With r2SCAN meta-GGA, we obtain for lutetium bismuth oxide (LuBiO3) (No. 161) a largest longitudinal e of 4.44 C/m², a largest longitudinal d of 97.2 pC/N, a largest shear d of 179 pC/N, a size of hydrostatic d of 50.1 pC/N, a largest longitudinal g of 149 mV m/N and a largest thickness coupling k2 of 51.2 %. Calculations on Ag2HgSiTe2Se2 (No. 5) with r2SCAN+rVV10 and r2SCAN yield a largest longitudinal e of 0.48 C/m², a largest longitudinal d of 27.6 pC/N, a largest longitudinal g of 155 mV m/N, a largest thickness coupling k2 of 3.2 %, a largest clamped film e31f of 0.84 C/m² and a largest harvesting figure of 4.4 GPa. Calculations on calcium bismuth vanadium oxide (Ca2BiVO6) (No. 36) with r2SCAN meta-GGA yield a largest longitudinal e of 0.11 C/m², a largest longitudinal d of 1.8 pC/N, a largest shear d of 6.5 pC/N, a size of hydrostatic d of 5.2 pC/N, a largest longitudinal g of 12.5 mV m/N and a largest thickness coupling k2 of 0.0 %. With r2SCAN meta-GGA, we obtain for Ba3Sc2Ge4O14 (No. 5) a largest longitudinal e of 0.45 C/m², a largest longitudinal d of 6.3 pC/N, a largest shear d of 11.0 pC/N, a size of hydrostatic d of 0.7 pC/N, a largest longitudinal g of 59.1 mV m/N and a largest thickness coupling k2 of 1.3 %. With r2SCAN meta-GGA, we obtain for La2Ag2O2TeS (No. 99) a largest longitudinal e of 0.27 C/m², a largest longitudinal d of 3.8 pC/N, a largest shear d of 8.9 pC/N, a size of hydrostatic d of 1.5 pC/N, a largest longitudinal g of 19.9 mV m/N and a largest thickness coupling k2 of 0.3 %. Calculations on AlBS3 (No. 36) with r2SCAN+rVV10 and r2SCAN yield a largest longitudinal e of 0.21 C/m², a size of hydrostatic d of 0.0 pC/N, a largest thickness coupling k2 of 0.2 %, a largest shear thickness coupling k2 of 0.5 %, a largest clamped film e31f of 0.29 C/m² and a largest harvesting figure of 0.97 GPa. Calculations on CaZnOS (calcium zinc oxysulfide) (No. 186) with r2SCAN meta-GGA yield a largest longitudinal e of 0.61 C/m², a largest longitudinal d of 9.0 pC/N, a largest shear d of 14.9 pC/N, a size of hydrostatic d of 2.5 pC/N, a largest longitudinal g of 87.8 mV m/N and a largest thickness coupling k2 of 3.1 %. Calculations on KZn4Sb3O12 (No. 146) with r2SCAN meta-GGA yield a largest longitudinal e of 0.44 C/m², a largest longitudinal d of 4.5 pC/N, a largest shear d of 9.0 pC/N, a size of hydrostatic d of 0.3 pC/N, a largest longitudinal g of 54.7 mV m/N and a largest thickness coupling k2 of 1.2 %. Calculations on SrZnO2 (strontium zincate) (No. 33) with r2SCAN meta-GGA yield a largest longitudinal e of 1.38 C/m², a largest longitudinal d of 49.5 pC/N, a largest shear d of 75.7 pC/N, a size of hydrostatic d of 1.2 pC/N, a largest longitudinal g of 245 mV m/N and a largest thickness coupling k2 of 16.0 %. Calculations on Ga2SiTe (No. 122) with r2SCAN+rVV10 and r2SCAN yield a largest longitudinal e of 0.35 C/m², a largest longitudinal d of 3.9 pC/N, a largest shear d of 7.5 pC/N, a size of hydrostatic d of 0.0 pC/N, a largest longitudinal g of 30.2 mV m/N and a largest thickness coupling k2 of 0.8 %. Calculations on BiAl(BO3)2 (C2) with r2SCAN meta-GGA yield a largest longitudinal e of 1.22 C/m², a largest thickness coupling k2 of 26.1 %, a largest shear thickness coupling k2 of 26.4 %, a largest clamped film e31f of 0.96 C/m² and a largest harvesting figure of 13.0 GPa. With r2SCAN meta-GGA, we obtain for HfAuAl intermetallic (No. 216) a largest longitudinal e of 0.78 C/m², a largest longitudinal d of 5.0 pC/N, a largest shear d of 8.6 pC/N, a size of hydrostatic d of 0.0 pC/N, a largest longitudinal g of 26.0 mV m/N and a largest thickness coupling k2 of 1.3 %. With r2SCAN meta-GGA, we obtain for potassium lithium beryllium fluoride (KLiBeF4) (No. 173) a largest longitudinal e of 0.21 C/m², a largest longitudinal d of 3.5 pC/N, a largest shear d of 4.7 pC/N, a size of hydrostatic d of 0.1 pC/N, a largest longitudinal g of 80.5 mV m/N and a largest thickness coupling k2 of 1.2 %. With r2SCAN meta-GGA, we obtain for SrCaB5O9Cl·H2O (No. 1) a largest longitudinal e of 1.02 C/m², a largest longitudinal d of 9.6 pC/N, a largest shear d of 18.2 pC/N, a size of hydrostatic d of 6.5 pC/N, a largest longitudinal g of 111 mV m/N and a largest thickness coupling k2 of 9.9 %. Calculations on Sr5(BO3)3Cl (No. 20) with r2SCAN meta-GGA yield a largest longitudinal e of 0.20 C/m², a size of hydrostatic d of 0.0 pC/N, a largest thickness coupling k2 of 0.4 %, a largest clamped film e31f of 0.64 C/m² and a largest harvesting figure of 4.5 GPa. Calculations on strontium zinc bismuth antimonide (Sr2ZnBiSb) (No. 36) with r2SCAN+rVV10 and r2SCAN yield a largest longitudinal e of 0.82 C/m², a largest longitudinal d of 36.2 pC/N, a largest shear d of 47.2 pC/N, a size of hydrostatic d of 9.4 pC/N, a largest longitudinal g of 176 mV m/N and a largest thickness coupling k2 of 9.0 %. Calculations on CaLaCrMoO6 (Pc) with r2SCAN+U and HSE06 yield a largest longitudinal e of 0.17 C/m², a largest longitudinal d of 1.7 pC/N, a largest shear d of 2.6 pC/N, a size of hydrostatic d of 0.4 pC/N, a largest longitudinal g of 10.0 mV m/N and a largest thickness coupling k2 of 0.1 %. Calculations on MgAl2Te4 (I-4) with r2SCAN+rVV10 and r2SCAN yield a largest longitudinal e of 0.13 C/m², a largest longitudinal d of 2.8 pC/N, a largest shear d of 6.5 pC/N, a size of hydrostatic d of 0.0 pC/N, a largest longitudinal g of 36.9 mV m/N and a largest thickness coupling k2 of 0.4 %. Calculations on barium gallium oxide (BaGa4O7) (No. 31) with r2SCAN meta-GGA yield a largest longitudinal e of 2.09 C/m², a largest longitudinal d of 30.0 pC/N, a largest shear d of 24.7 pC/N, a size of hydrostatic d of 24.3 pC/N, a largest longitudinal g of 180 mV m/N and a largest thickness coupling k2 of 36.0 %. With r2SCAN and HSE06, we obtain for AlB12C2 (No. 8) a largest longitudinal e of 0.86 C/m², a largest longitudinal d of 2.5 pC/N, a largest shear d of 5.4 pC/N, a size of hydrostatic d of 0.8 pC/N, a largest longitudinal g of 18.2 mV m/N and a largest thickness coupling k2 of 1.3 %. With r2SCAN meta-GGA, we obtain for copper cadmium indium sulfide (CuCd2InS4) (No. 121) a largest longitudinal e of 0.33 C/m², a largest longitudinal d of 5.2 pC/N, a largest shear d of 9.2 pC/N, a size of hydrostatic d of 0.0 pC/N, a largest longitudinal g of 54.7 mV m/N and a largest thickness coupling k2 of 1.0 %. Calculations on La3InS6 (Cmc21) with r2SCAN+rVV10 and r2SCAN yield a largest longitudinal e of 0.08 C/m², a largest longitudinal d of 1.9 pC/N, a largest shear d of 4.5 pC/N, a size of hydrostatic d of 0.3 pC/N, a largest longitudinal g of 16.2 mV m/N and a largest thickness coupling k2 of 0.1 %. Calculations on Ba4Hf3TiO12 (Amm2) with r2SCAN meta-GGA yield a largest longitudinal e of 1.15 C/m², a largest longitudinal d of 4.7 pC/N, a largest shear d of 7.9 pC/N, a size of hydrostatic d of 3.4 pC/N, a largest longitudinal g of 16.5 mV m/N and a largest thickness coupling k2 of 1.7 %. With r2SCAN meta-GGA, we obtain for Be2SnGeP4 (I-4) a largest longitudinal e of 0.10 C/m², a largest longitudinal d of 0.7 pC/N, a largest shear d of 1.2 pC/N, a size of hydrostatic d of 0.0 pC/N, a largest longitudinal g of 6.6 mV m/N and a largest thickness coupling k2 of 0.1 %. Calculations on Ba3Fe3NbSi2O14 (P321) with r2SCAN+U and HSE06 yield a largest longitudinal e of 0.46 C/m², a largest longitudinal d of 7.2 pC/N, a largest shear d of 14.4 pC/N, a size of hydrostatic d of 0.0 pC/N, a largest longitudinal g of 62.0 mV m/N and a largest thickness coupling k2 of 1.5 %. Calculations on bismuth manganese gallium oxide (Bi2MnGaO6) (No. 1) with r2SCAN+U and HSE06 yield a largest longitudinal e of 4.55 C/m², a largest longitudinal d of 59.4 pC/N, a largest shear d of 100 pC/N, a size of hydrostatic d of 31.8 pC/N, a largest longitudinal g of 152 mV m/N and a largest thickness coupling k2 of 35.7 %. With r2SCAN meta-GGA, we obtain for Mg2SnGeP4 (No. 82) a largest longitudinal e of 0.15 C/m², a largest longitudinal d of 1.7 pC/N, a largest shear d of 3.7 pC/N, a size of hydrostatic d of 0.0 pC/N, a largest longitudinal g of 18.1 mV m/N and a largest thickness coupling k2 of 0.2 %. Calculations on CaLaMnCrO6 (Pc) with r2SCAN+U and HSE06 yield a largest longitudinal e of 0.28 C/m², a largest longitudinal d of 1.6 pC/N, a largest shear d of 2.2 pC/N, a size of hydrostatic d of 0.3 pC/N, a largest longitudinal g of 8.2 mV m/N and a largest thickness coupling k2 of 0.1 %. With r2SCAN meta-GGA, we obtain for Pr4NS3Cl3 (No. 186) a largest longitudinal e of 0.10 C/m², a largest longitudinal d of 2.3 pC/N, a largest shear d of 5.6 pC/N, a size of hydrostatic d of 0.4 pC/N, a largest longitudinal g of 17.6 mV m/N and a largest thickness coupling k2 of 0.1 %. With r2SCAN meta-GGA, we obtain for Ag3PO4 (trisilver phosphate) (No. 31) a largest longitudinal e of 0.47 C/m², a largest longitudinal d of 27.7 pC/N, a largest shear d of 67.5 pC/N, a size of hydrostatic d of 1.2 pC/N, a largest longitudinal g of 254 mV m/N and a largest thickness coupling k2 of 3.0 %. Calculations on Si3As4 (No. 215) with r2SCAN meta-GGA yield a largest longitudinal e of 0.27 C/m², a largest longitudinal d of 2.3 pC/N, a largest shear d of 4.1 pC/N, a size of hydrostatic d of 0.0 pC/N, a largest longitudinal g of 18.2 mV m/N and a largest thickness coupling k2 of 0.4 %. Calculations on MgCrP2O7 (No. 5) with r2SCAN+U and HSE06 yield a largest longitudinal e of 0.82 C/m², a largest longitudinal d of 6.9 pC/N, a largest shear d of 18.7 pC/N, a size of hydrostatic d of 0.6 pC/N, a largest longitudinal g of 47.5 mV m/N and a largest thickness coupling k2 of 2.8 %.